DFT results

PbCu$_{2}$O$_{4}$ (space group P4/mnc, No. 128) by r²SCAN+U → atomic volume 14 Å³/atom
KLaNb4O12 (space group Pmn21) by DFT-r2SCAN → atomic volume 13 Å³/atom